Simulation summary

Q: What does PET-OMAD-S (machine-learned potential) give for YPd3Au4 [Immm]?
A: The ΔEf is -0.47 eV atom⁻¹.

Task: estimate the r2SCAN result for Pt4Sn3GeSe4 [P1].
Answer: ΔEf -0.62 eV atom⁻¹

Task: estimate the HSE06 result for Ga2Al2InSb5 [Imm2, No. 44] (remark: doubtful: it includes the strain energy of another functional's geometry).
Answer: ΔEf -0.25 eV atom⁻¹

Task: estimate the SevenNet-0 (machine-learned potential) result for Co5Ta4 [I4/mmm, No. 139].
Answer: ΔEf -0.25 eV atom⁻¹

Q: What does AM05 give for Sn8Pb2SeSTe8 [Cmmm, No. 65] (remark: doubtful: it includes the strain energy of another functional's geometry)?
A: The ΔEf is -0.33 eV atom⁻¹.

Q: What does LDA give for YMoN3 [P21/m] (remark: doubtful: it includes the strain energy of another functional's geometry)?
A: The ΔEf is -1.43 eV atom⁻¹.

Task: estimate the r2SCAN result for Hf4Ta2NbC7 [C2/m].
Answer: ΔEf -1.02 eV atom⁻¹

Task: estimate the HSE06 result for CaMg2Hf9N3 [P-3m1] (remark: doubtful: it includes the strain energy of another functional's geometry).
Answer: ΔEf -0.55 eV atom⁻¹

Q: What does r2SCAN give for Zn5Rh6B [Immm, No. 71]?
A: The ΔEf is -0.36 eV atom⁻¹.

Q: What does HSE06 give for Ni12PtSb3 [P4/mmm, No. 123]?
A: The ΔEf is -0.09 eV atom⁻¹.

Q: What does PET-MAD-S 1.6 (machine-learned potential) give for SrAl2S4 [Cccm]?
A: The ΔEf is -1.72 eV atom⁻¹.

Q: What does PBEsol give for AlNbC [P4/nmm, No. 129]?
A: The ΔEf is -0.28 eV atom⁻¹.